Calculated properties

At the r2SCAN level, the hafnium molybdenum zirconium nitride HfMoZr₄N₆ (space group Pm) (+2.4% axial strain in the [001] direction) shows a lattice parameter along the a axis of 5.512 Å, a b-axis lattice constant of 3.194 Å, a cell length c of 8.020 Å, a density of 8.507 g/cm^3, a mean nearest-neighbour distance of 2.240 Å and a minimum first-shell distance around Zr of 2.242 Å.